First-principles data

Calculations on cubic HfZrIr6B in No. 216 (-1.5% (001) biaxial strain) with r²SCAN yield a near-Fermi-level density of states (DOS, window half-width ≈ 0.2 eV) of 0.357 states/eV per atom, an elastic strain energy of 11.78 meV atom⁻¹ and an average in-plane stress (σ_xx + σ_yy)/2 (tensile > 0) of -8.817 GPa.

With revTPSS, we obtain for tetragonal Cs5AuO2Te in No. 123 a computed minimum direct energy gap of 1.466 eV.

With PET-OMat-S (machine-learned potential), we obtain for tetragonal YPt2Ge2 in No. 129 (remark: doubtful: it relaxed to a cell whose proportions differ from the given one's by over 8%) a cell volume per atom of 19 A^3/atom.

With HSE06, we obtain for orthorhombic YCoAlGa in No. 36 a cell volume per atom of 17 A^3/atom.

With rev-vdW-DF2, we obtain for ZnAl2SnN4 in Pm (remark: doubtful: it includes the strain energy of another functional's geometry) a ΔH_f of -0.7 eV per atom.

With PBEsol, we obtain for orthorhombic Au2CuAlTe4 in No. 39 (under 1 GPa) a near-Fermi-level density of states (DOS, window half-width ≈ 0.4 eV) of 0.505 states/eV per atom.

Calculations on tetragonal barium molybdate (BaMoO4) in No. 88 (under 16 GPa) with TASK (remark: doubtful) yield a hole eff. mass (directional harmonic avg.) of 2.460 m₀.

With HSE12, we obtain for rhombohedral La2SnBr2 in No. 166 a computed band-gap energy of 0.7 eV.

With PBEsol, we obtain for VNi in P4/mmm (+1% uniaxial strain along [001], other dimensions held) a near-Fermi-level density of states (DOS, window half-width ≈ 0.2 eV) of 0.913 states/eV per atom, an average Fermi velocity of 3.670 10⁵ m/s, an elastic strain energy of 1.219 meV atom⁻¹ and a longitudinal stress in uniaxial tension (+) or compression (−) of 3.690 GPa.

Calculations on L12-ordered CoPt3 (tetrahedral spin order) with PBEsol yield a near-Fermi-level density of states (DOS, window half-width ≈ 0.4 eV) of 1.511 states/eV per atom, a largest atomic spin magnetic moment of 1.928 μ_B and an energy relative to the state initialized with parallel spins of 63.41 meV per Co atom. In the lab, CoPt3 (Cu3Au type, Pm-3m) shows an ordered moment of 1.64 μB (for Co, atomically ordered).

With mTASK, we obtain for trigonal CoAg4Cu3 in No. 156 a near-Fermi-level density of states (DOS, window half-width ≈ 0.2 eV) of 0.331 states/eV per atom, a spin polarization near the Fermi level of -23.87 % and a largest atomic spin magnetic moment of 2.123 μ_B.

With optB88-vdW+SOC, we obtain for tetragonal cerium disilicide (CeSi2) in No. 141 (in the unit cell of PuSi2) a near-Fermi-level density of states (DOS, window half-width ≈ 0.2 eV) of 1.608 states/eV per atom.

With r²SCAN, we obtain for hexagonal LaFe2Ge in No. 194 a ΔH_f of -0.2 eV per atom.

With r²SCAN, we obtain for orthorhombic La4AsTe3 in No. 65 an a of 9.152 Å, a cell parameter along the b axis of 12.86 Å, a unit cell dimension c of 4.511 Å, a density of 6.340 g/cm^3 and a mean nearest-neighbour (NN) spacing of 3.135 Å.

With r²SCAN, we obtain for monoclinic Na4GaCl5 in No. 12 (-2% (001) biaxial strain) a computed band-gap energy of 3.9 eV.

With PBEsol, we obtain for orthorhombic Cs2PdS2 in No. 36 a cell volume per atom of 29 A^3/atom.